First-principles data

compound, space group, functional, result
ScAlB4, Cmmm, r2SCAN, C44 94.7 GPa; C55 88.1 GPa; C66 223 GPa
C12H9ClN2O, P-1, r2SCAN+rVV10 shifted to the HSE06 gap, RI at 589 nm (vibration direction 34° from b) 1.53; refractive index n at 22° from [100] (λ = 589 nm) 1.95; refractive index n for 589 nm light polarised at 41° to the c axis 2.22